First-principles data

At the r2SCAN+U level, BaLaMoTcO₆ in Pc shows a computed minimum direct band gap of 1.81 eV and a computed electronic band gap Eg with SOC included of 1.65 eV.
At the HSE06 level, Zn₅Ga₂₀O₂N₂₂ in Imm2 shows a computed electronic band gap of 2.2 eV.
At the perturbation theory (r2SCAN) level, CuSbTe2 in C2/m shows a high-frequency dielectric constant ε∞ used in the AMSET calculation of 28.6.
At the r2SCAN+rVV10 level, the (3-2-12) surface of BPH6 in R3 shows a surface energy σ of 0.3 J/m².